Computed values

Compound  Symmetry  System  Functional  Remark  Result
c-In2O3  -  Mo_In-N_O, defect charge +2, In site with CN = 6, host d(In–O) = 2.13–2.23 Å  r²SCAN  -  Bader charge of In (one atom 4.3 Å from the defect's centre) 1.93 e
hexagonal B2 Nb1  P6/mmm  additional atom of indium, on a B site, having kicked out the B atom  r²SCAN  -  Bader charge of In 0.02 e; magnetic moment of In 0 μB; relaxation volume 29.4 Å³; shortest In-B distance 2.09 Å; shortest In-Nb distance 2.65 Å
orthorhombic Si1 Ti1  Pnma  In_i diffusion, b < c < a  r²SCAN  -  Bader charge of In (in the lowest state) -0.54 e; magnetic moment of In (in the lowest state) 0 μB; relaxation volume (in the lowest state) 28.4 Å³; shortest In-Si distance (in the lowest state) 2.46 Å; shortest In-Ti distance (in the lowest state) 2.66 Å
cubic Al1 Sc1  Pm-3m  vacancy-assisted In migration, substituting for Al, as a complex with a vacant Al site  r²SCAN  -  Bader charge of In (in the lowest state) -1.36 e; magnetic moment of In (in the lowest state) 0 μB; relaxation volume (in the lowest state) 2.9 Å³; shortest In-Sc distance (in the lowest state) 2.95 Å; shortest In-Al distance (in the lowest state) 3.34 Å
cubic Rh  Fm-3m  brittle cleavage along a (111) sheet of In solutes occupying Rh lattice sites, Γ_In = 4.0 nm⁻² (1 per 4 primitive 2D cells), cell charge q = 0, cleavage between atomic planes spaced by 2.19 Å, pre-cleavage state with In in the host  r²SCAN  r2SCAN probably overstates the clean faces' magnetism  Bader charge of In 0.87 e; shortest In-Rh distance 2.687 Å; expansion normal to the sheet 0.14 Å
α-cristobalite SiO2(101) with 2.4 OSiMe3 and 2.4 OH per nm²  -  In atom (bonded to 3 Cl, and to O of the surface) of intact adsorbed InCl3, coverage 0.61 per nm²  r2SCAN on r2SCAN+rVV10 geometries  one of several forms of this termination  Bader charge of In (ground state) 1.67 e; Bader charge of In (with the core hole, counting its charge) 2.06 e; adsorbate's gain of Bader electrons with the core hole (which overstates the charge transfer) 0.16